First-principles data

| compound | case | functional | remark | initial-state In 1s binding-energy shift (relative to its element's mean in the defect-free film) [eV] | initial-state In 1s binding-energy shift (relative to the same atom without the defect) [eV] |
|---|---|---|---|---|---|
| amorphous mixed oxide of indium, gallium and zinc in the atomic proportions 4:1:1 | In atom (bonded to 5 O and 1 H; to 5 O without the defect; 2.21 Å from the defect) at an O vacancy holding two H (charge +2; as one H on metal and a hydroxyl; the missing O was bonded to 4 In; nearest metals In at 2.1 Å, In at 2.2 Å, In at 2.3 Å, In at 2.7 Å and In at 3.6 Å) | r2SCAN | not checked against measurements; a learned potential made the glass; includes a lasting rearrangement of the glass; without the cell's charged background, about 0.2 eV higher per unit of positive charge; with the core hole its sign may differ | 0.23 | 0.37 |
| low-density a-InGaZnO4 (ρ = 5.24 g/cm³) | In atom (bonded to 5 O; 3.44 Å from the defect) at an O vacancy (charge 0; the missing O was bonded to 3 In and 1 Zn; nearest metals In at 1.5 Å, In at 2.0 Å, Zn at 2.8 Å, In at 2.8 Å and In at 3.3 Å) | r2SCAN | not checked against measurements; a learned potential made the glass; with the core hole its sign may differ | -0.04 | -0.02 |
| amorphous mixed oxide of indium, gallium and zinc in the atomic proportions 3:1:1 | In atom (bonded to 6 O; 2.58 Å from the defect) at interstitial H (charge -1; as a hydroxyl; nearest metals In at 2.6 Å, In at 2.6 Å, In at 3.2 Å, Ga at 3.3 Å and Zn at 3.7 Å) | r2SCAN | not checked against measurements; a learned potential made the glass; metals trap two of the electrons, and in HSE06 such forms are almost never as stable as charge +1; without the cell's charged background, about 0.2 eV higher per unit of positive charge; with the core hole its sign may differ | 0.34 | 0.30 |
| amorphous mixed oxide of indium, gallium and zinc in the atomic proportions 1:1:4 | In atom (bonded to 4 O and 1 H; to 5 O without the defect; 1.83 Å from the defect) at interstitial H (charge -1; as H on metal; nearest metals Zn at 1.7 Å, In at 1.8 Å, Zn at 2.6 Å, Ga at 3.2 Å and Zn at 3.2 Å) | r2SCAN | not checked against measurements; a learned potential made the glass; usually not the lowest form at this charge; without the cell's charged background, about 0.2 eV higher per unit of positive charge; with the core hole its sign may differ | -0.06 | -0.13 |
| amorphous mixed oxide of indium, gallium and zinc in the atomic proportions 2:1:1 | In atom (bonded to 5 O; 3.14 Å from the defect) at an O vacancy holding two H (charge +2; as one H on metal and a hydroxyl; the missing O was bonded to 3 In; nearest metals In at 1.9 Å, In at 2.1 Å, In at 2.3 Å, In at 3.1 Å and Ga at 3.3 Å) | r2SCAN | not checked against measurements; a learned potential made the glass; without the cell's charged background, about 0.2 eV higher per unit of positive charge; with the core hole its sign may differ | 0.36 | 0.33 |
| amorphous mixed oxide of indium, gallium and zinc in the atomic proportions 4:2:3 | In atom (bonded to 5 O; to 6 O without the defect; 2.30 Å from the defect) at an O vacancy holding one H (charge +1; as H on metal; the missing O was bonded to 2 In and 1 Ga; nearest metals Ga at 1.7 Å, In at 2.2 Å, In at 2.3 Å, Zn at 2.7 Å and Zn at 3.5 Å) | r2SCAN | not checked against measurements; a learned potential made the glass; without the cell's charged background, about 0.2 eV higher per unit of positive charge; with the core hole its sign may differ | 0.12 | 0.35 |
| amorphous mixed oxide of indium, gallium and zinc in the atomic proportions 10:1:1 | In atom (with a share of the trapped electrons; neighbours O at 2.07, 2.13 and 2.13 Å; H at 2.34 Å; nearest metal In at 2.97 Å; 1.66 Å from the defect) at an O vacancy holding one H (charge -1; as H on metal; the missing O was bonded to 3 In and 1 Zn; nearest metals In at 1.7 Å, In at 2.0 Å, In at 2.3 Å, In at 3.5 Å and In at 3.9 Å) | r2SCAN | not checked against measurements; a learned potential made the glass; it may ionize in a larger cell; metals trap two of the electrons, and in HSE06 such forms are almost never as stable as charge +1; without the cell's charged background, about 0.2 eV higher per unit of positive charge; with the core hole its sign may differ | 0.54 | 0.49 |
| amorphous In-Ga-Zn oxide (In:Ga:Zn = 1:2:1) | In atom (neighbours O at 2.03, 2.12, 2.14, 2.16, 2.26 and 2.59 Å; nearest metal Ga at 3.24 Å; 2.59 Å from the defect) at interstitial H (charge +1; as a hydroxyl; nearest metals In at 2.5 Å, Ga at 2.5 Å, In at 2.6 Å, Ga at 3.0 Å and Ga at 3.0 Å) | r2SCAN | not checked against measurements; a learned potential made the glass; includes a lasting rearrangement of the glass; without the cell's charged background, about 0.2 eV higher per unit of positive charge; with the core hole its sign may differ | 0.10 | 0.15 |
| amorphous mixed oxide of indium, gallium and zinc in the atomic proportions 5:1:3 | In atom (bonded to 4 O; to 5 O without the defect; 1.87 Å from the defect) at an O vacancy (charge 0; the missing O was bonded to 4 In; nearest metals In at 1.7 Å, In at 1.9 Å, In at 2.1 Å, In at 2.6 Å and Zn at 3.2 Å) | r2SCAN | not checked against measurements; a learned potential made the glass; it may ionize in a larger cell; with the core hole its sign may differ | 0.36 | 0.39 |
| amorphous In-Ga-Zn oxide (In:Ga:Zn = 3:1:2) | In atom (bonded to 5 O; 3.91 Å from the defect) at interstitial H (charge +1; as a hydroxyl; nearest metals Zn at 2.5 Å, In at 2.5 Å, Zn at 2.7 Å, In at 2.8 Å and Ga at 3.5 Å) | r2SCAN | not checked against measurements; a learned potential made the glass; includes a lasting rearrangement of the glass; without the cell's charged background, about 0.2 eV higher per unit of positive charge; with the core hole its sign may differ | 0.10 | -0.25 |
| amorphous In2O3 | In atom (bonded to 6 O; 3.19 Å from the defect) at interstitial H (charge -1; as a hydroxyl; nearest metals In at 2.7 Å, In at 2.7 Å, In at 2.8 Å, In at 3.0 Å and In at 3.1 Å) | r2SCAN | not checked against measurements; a learned potential made the glass; it may ionize in a larger cell; metals trap two of the electrons, and in HSE06 such forms are almost never as stable as charge +1; without the cell's charged background, about 0.2 eV higher per unit of positive charge; with the core hole its sign may differ | -0.18 | 0.05 |